{"formula": "BaMoO4", "sg": "#11", "xc": "PBEsol", "lowest zone-center optical phonon frequency (negative if imaginary) [cm-1]": 47.30}
{"formula": "HfSe8TaZr2", "sg": "#12", "case": "substitutional P impurity at the Se site (PSe) (site 4 of 4), 1/16 substitution", "xc": "rVV10", "energy of substitution [eV]": 1.5}
{"formula": "AlCu2Ni3", "sg": "#164", "xc": "EAM (force field)", "GH [GPa]": 46.49, "E_VRH [GPa]": 120.6, "single-crystal elastic constant C11 [GPa]": 176.9, "single-crystal elastic constant C12 [GPa]": 67.33, "single-crystal elastic constant C13 [GPa]": 52.37, "single-crystal elastic constant C33 [GPa]": 195.0}
{"formula": "V2AlN", "sg": "P63/mmc", "xc": "PBEsol", "bulk modulus B [GPa]": 190}
{"formula": "AgAl4Co2Ni", "sg": "#12", "case": "substitutional Ir impurity at the Co site (IrCo), 1/8 substitution", "xc": "WC", "density of states N(E) averaged over approximately EF ± 0.4 eV [states/eV per atom]": 0.460}
{"formula": "I3Sc2", "sg": "#12", "case": "substitutional Ti impurity at the Sc site (TiSc) (4-fold site), with 12.5% titanium", "xc": "r2SCANh", "computed max. energy gap near EF [eV]": 0.943, "computed HOMO-LUMO gap [eV]": 0.943, "total spin magnetic moment of the cell [μ_B]": 1, "largest atomic spin magnetic moment [μ_B]": 1.289}
{"formula": "AlIr2Pt3", "sg": "#65", "xc": "HSE06", "E_f [eV/atom]": -0.3}
{"formula": "BaMgIn3", "sg": "I-4m2", "case": "(100) surface, 7.2 Å film", "xc": "vdW-DF-C09", "density of states N(E) averaged over approximately EF ± 0.2 eV [states/eV per atom]": 0.813}
{"formula": "Al2Ga5P3Sb4", "sg": "#8", "case": "substitutional Ge impurity at the Sb site (GeSb) (site 2 of 4), 1/12 substitution", "xc": "r2SCAN", "length of lattice vector a [Å]": 7.121, "unit cell dimension b [Å]": 4.113, "c-axis length [Å]": 23.81, "average of the 4 shortest interatomic distances from the doping site [Å]": 2.421, "volume change per atom [%]": -1.429}
{"formula": "Mo6Ta2Ti", "sg": "#162", "xc": "PBEsol", "density of states N(E) averaged over approximately EF ± 0.4 eV [states/eV per atom]": 0.701}
{"formula": "Sr3AlO", "sg": "Pm-3m", "case": "neutral Al vacancy, 40-atom cell", "xc": "r2SCAN", "average outward relaxation of the first-neighbor shell around the defect [Å]": 0.080, "maximum host-atom displacement [Å]": 0.080}
{"formula": "Ga3Sr2Zn6", "sg": "#189", "xc": "MACE-MPA-0 (machine-learned potential)", "E_f [eV/atom]": -0.3}
{"formula": "Cs2MgCl4", "sg": "I4/mmm", "case": "(100) surface, 12.6 Å film", "xc": "r2SCAN", "ionization potential (IP) [eV]": 5.9}
{"formula": "InNbO4", "sg": "#13", "case": "substitutional Cd impurity at the Nb site (CdNb), 1/4 substitution", "xc": "r2SCAN+rVV10", "total spin magnetic moment of the cell [μ_B]": 3, "largest atomic spin magnetic moment [μ_B]": 0.784}
{"formula": "HgSe2Tl2", "sg": "#55", "xc": "r2SCAN", "electron effective mass m* [m0]": 0.31}
{"formula": "trirutile O6Ta2V", "case": "substitutional Te impurity at the Ta site (Te_Ta), 1/8 substitution", "xc": "mTASK", "remark": "not the ground state", "total spin magnetic moment of the cell [μ_B]": 11, "largest atomic spin magnetic moment [μ_B]": 2.568}
{"formula": "AuY3Zn2", "sg": "#164", "case": "(11-20) slab, 10.0 Å slab", "xc": "r2SCAN", "workfunction [eV]": 3.5}
{"formula": "stannite-type Cu2GeTe4Zn", "case": "substitutional Sn impurity at the Cu site (SnCu), 1/8 substitution", "xc": "HSE06", "remark": "doubtful", "energy of substitution [eV]": 2.2}
{"formula": "BCo6Sn2", "sg": "#225", "xc": "rSCAN", "remark": "doubtful: the run may have ended in a false, metastable or unconverged electronic or spin state", "magnetic moment [μB per atom]": 0.7}
{"formula": "Ge4NbW", "sg": "#12", "case": "(1 1 0) slab, 9.3 Å slab", "xc": "SCAN", "computed band gap [eV]": 0.0}
{"formula": "vacancy-ordered double perovskite Cs2TeCl6", "sg": "Fm-3m", "case": "(111) surface, 18.1 Å film", "xc": "PET-OMat-S (machine-learned potential)", "specific surface energy [J/m2]": 0.0}
{"formula": "inverse trirutile Cr2O6W", "sg": "#136", "case": "(1 0 0) slab, 9.1 Å slab", "xc": "r2SCAN", "remark": "not the ground state", "largest atomic spin magnetic moment [μ_B]": 2.519}
{"formula": "ε-InSe", "sg": "P-6m2", "case": "Pb substituting for Se (site 1 of 2), 6.25% Pb", "xc": "HSE06", "computed HOMO-LUMO gap [eV]": 0.000}
{"formula": "Ag2Al7Ca3", "sg": "#166", "case": "substitutional Cd impurity at the Ag site (CdAg), 1/8 substitution", "xc": "PBEsol", "density of states N(E) averaged over approximately EF ± 0.4 eV [states/eV per atom]": 0.389}